DFT results

[ωB97X-D3(BJ)] gaseous Hf(OMe)4(NCMe), name: (acetonitrile)tetramethoxohafnium: θ_max(O–Hf–O) = 117 °